Computed values

| crystal | space group | case | method | remark | E_surf [J/m2] |
|---|---|---|---|---|---|
| Pd7GaAs2 | I4/mmm | (100) slab, 7.9 Å thick | HSE06 hybrid DFT | doubtful: it includes the strain energy of another functional's geometry | 0.98 |